DFT results

GGA-PBEsol gives Li at the In position in bixbyite In₂O₃ (Ia3̄) (C2-symmetric In site, charge +1, 1 unpaired electron) an on-site force constant of Li along the softest direction of 1.7 eV/Å², a middle eigenvalue of the on-site force-constant matrix of Li of 3.2 eV/Å² and an on-site force constant of Li along the stiffest direction of 4.3 eV/Å².
GGA-PBEsol predicts that Li on Si's site in 3C-SiC (F-43m) (charge -1, 2 unpaired electrons) (remark: rough, as its electronic state depends on the k-points; sensitive to a small gap between the defect's levels) has an on-site force constant of Li along the softest direction of 4.2 eV/Å², a middle eigenvalue of the on-site force-constant matrix of Li of 4.4 eV/Å² and an on-site force constant of Li along the stiffest direction of 7.2 eV/Å².